First-principles data

(0001) ZrTe2 surface (P63mc), outermost layer Te, subsurface Zr by r²SCAN+rVV10 → work function 5.0 eV